At the rVV10 level, a neutral tellurium monovacancy in magnesium telluride (MgTe) [R-3m, rhombohedral] (28-atom supercell, Mg-rich conditions) shows a formation enthalpy of 1.52 eV.
At the r²SCAN level, a neutral sodium monovacancy in sodium niobium selenide (Na3NbSe4) [I-43m, cubic] (32-atom supercell, referenced to the pure elements) shows a formation enthalpy of 2.91 eV.
At the r²SCAN level, neutral antisite zirconium on the copper sublattice in zirconium copper telluride (Zr2CuTe4) [Fd-3m, cubic] (supercell size: 28 atoms) shows an average DOS within approximately ±0.4 eV of the Fermi level of 0.644 states/eV per atom.
According to HSE06, corundum-type Mg4Ta2O9 [P-3c1] has a ΔHf of -2.97 eV/atom.
According to PBEsol, the (0 1 0) surface plane of Ag8Cu intermetallic [P-1, triclinic] (9.7 Å slab) has a surface energy γ of 1.22 J m⁻².
At the HSEsol level, a neutral Fe vacancy in Ba2TiFeO6 [Fm-3m] (40-atom cell) shows a net μ_spin per cell of 12.95 μB and a max. atomic spin moment ms of 3.216 μB.
According to r²SCAN+SOC, tin at the antimony position (next to 3 Ag) in barium silver gold antimonide (Ba2AgAuSb2) [P-6m2, hexagonal] (substitution level 1/8) has an energy of substitution of 1.20 eV.
According to r²SCAN, a neutral barium monovacancy (14-fold site) in Ba3InSe4Cl [I4/mcm, tetragonal] (supercell size: 36 atoms) has a net μ_spin per cell of 1.999 μB and a max. atomic spin moment ms of 0.122 μB.
According to HSE06, the (1 1 0) surface plane of palladium silver oxide (Pd4AgO8) [C2/m, monoclinic] (15.6 Å slab) (remark: doubtful: it includes the strain energy of another functional's geometry) has a surface energy γ of 0.67 J m⁻².
At the TM level, a neutral Nb vacancy in LaNb2Al4 [I4/mmm] (28-atom cell, from the pure elements) (remark: doubtful: it includes the strain energy of another functional's geometry) shows a formation enthalpy of 2.74 eV.
According to PBEsol, the (0001) surface plane of Pd3Zn2Al2 intermetallic [R-3m, rhombohedral] (20.4 Å slab) has an average DOS within approximately ±0.2 eV of the Fermi level of 0.309 states/eV per atom.
At the LDA level, neutral antisite indium on the tin sublattice in Ni8InSn2 intermetallic [Immm, orthorhombic] (33-atom supercell, referenced to the pure elements) (remark: doubtful: it includes the strain energy of another functional's geometry) shows a formation enthalpy of 0.52 eV.
According to r²SCAN, RbCdSbBr5Cl [P1, triclinic] has an average distance d_avg from Br to the 2 nearest atoms of 2.806 Å.
According to PET-OMat-S (machine-learned potential), hafnium tungsten nitride (HfWN) [P3m1, trigonal] has a ΔHf of -0.71 eV/atom.
According to LDA, Cs3RbBa4As2Sb2 [I4mm, tetragonal] (remark: doubtful: it includes the strain energy of another functional's geometry) has a mixing energy relative to Cs2Ba2AsSb and Rb2Ba2AsSb in the P4mm structure of 0.260 meV atom⁻¹.
At the PBEsol level, Fe8Co5Ni3 intermetallic [P4mm, tetragonal] shows an average DOS within approximately ±0.4 eV of the Fermi level of 1.070 states/eV per atom, a spin polarization near the Fermi level of -70.56 % and a max. atomic spin moment ms of 2.764 μB.